compound & space group & system & theory & E$_{surf}$ [J m-2] \\
\hline
LaMgNi2Ge2 & P-3m1 & (10-12) surface, no spin & r²SCAN & 1.08 \\
CoN$_{3}$Sr$_{3}$(11$\bar{2}$0) slab & P6$_{3}$/m, #176 & - & r²SCAN & 0.83 \\